Simulation summary

The (023) face of Ti3O5 (trititanium pentoxide) (Cmcm) was studied in r²SCAN, where its DFT-r2SCAN adsorption energy of atomic fluorine equals -1.748 eV. Within derived from HSE06, and from the study of doping limits (r²SCAN, against HSE06's band edges), GaInAg2Te4 (I-4) is found to have a separation of the n-type and p-type Fermi-level pinning energies of 1.09 eV.